compound; symmetry; theory; remark; result
strontium manganate(VI) (SrMnO₄); #14; r2SCAN+U; -; CBM effective mass 6.20 m_0
Rb₂AgLuF₆; #87; DFT-r2SCAN; -; CBM effective mass 0.55 m_0
GdRu₂Ge₂; #139; DFT-r2SCAN; -; "absolute value of eQV_zz/h at the ruthenium nucleus 49.4 MHz; max. NQR freq. (Ru) 14.8 MHz; electric field gradient Vzz at Ge 7.21 ×10²¹ V/m²; η of the EFG at Ge 0.00; absolute value of eQV_zz/h at the germanium nucleus 34.2 MHz; max. NQR freq. (Ge) 5.69 MHz"
VNi₁₂Sn₃; #123; DFT-r2SCAN; -; computed band gap with SOC 0.00 eV
lithium cuprate (Li₂CuO₂); #71; r2SCAN+U; -; average spin moment per Cu atom including induced moments 1 μ_B
scheelite gadolinium vanadate; -; DFT-r2SCAN; -; "mean net atomic charge of Gd from Bader analysis 2.26 e; mean net atomic charge of V from Bader analysis 2.30 e; mean net atomic charge of O from Bader analysis -1.14 e"
Cs₂KNpO₅; #71; DFT-r2SCAN; -; formation energy from the elements -2.37 eV/atom
Na2Ag2TiS4; I-42m; r2SCAN+rVV10; -; energy offset between the first and second valence bands 0.45 eV
Cs₂KNpCl₆; #166; r2SCAN+rVV10 shifted to the HSE06 gap; -; "long-wavelength index of refraction 1.60; high-frequency dielectric constant 2.57; real refractive index (589 nm) 1.62; Δn(λ → ∞) 0.022; 589 nm birefringence 0.027; constringence 43"
MgS₂; #205; DFT-r2SCAN; -; "average Bader volume of Mg 5.7 Å3; average Bader volume of S 25.6 Å3"
Ca2CdP2; Cmc21; DFT-r2SCAN; -; energy offset between the first and second valence bands 0.10 eV
Ca₂NiTeO₆; #14; r2SCAN+U shifted to the HSE06 gap; -; "index of refraction at 589 nm for light polarized 20° from the c-axis 1.97; n (λ = 589 nm, E at 25° to b) 1.98; refractive index at 589 nm in a direction 29° from the a axis 1.98"
La₄Ti₅O₂S₁₂; #38; r2SCAN shifted to the HSE06 gap; -; "long-wavelength index of refraction 3.07; high-frequency dielectric constant 9.43; real refractive index (589 nm) 2.70; Δn(λ → ∞) 0.208; 589 nm birefringence 0.150; direct absorption edge (α = 1 μm⁻¹) 1.21 eV"
WCoPt₂; #139; DFT-r2SCAN; -; "PDOS(EF) of tungsten 5d orbitals per eV per atom of W 1.46; PDOS(EF) of cobalt 3d orbitals per eV per atom of Co 0.70; PDOS(EF) of platinum 5d orbitals per eV per atom of Pt 0.42"
Hf₂Al₃Ge₂; #12; DFT-r2SCAN; -; "imaginary part of the interband dielectric function at 0.5 eV 41; imaginary part of the interband dielectric function at 0.75 eV 39; imaginary part of the interband dielectric function at 1 eV 37; imaginary part of the interband dielectric function at 1.25 eV 28; imaginary part of the interband dielectric function at 1.5 eV 31; imaginary part of the interband dielectric function at 2 eV 28"
YHfB4; P6/mmm; DFT-r2SCAN; metallic, and in good metals electrons carry most of the heat; "κel at room temperature from the Wiedemann–Franz relation 90 W m⁻¹ K⁻¹; Pugh's ratio B/G 0.99; longitudinal acoustic velocity 7.85 km s⁻¹; vt 5.15 km s⁻¹; average elastic wave velocity vm 5.64 km s⁻¹; Debye temp. 757 K; glass limit of κ_lat 2.1 W m⁻¹ K⁻¹"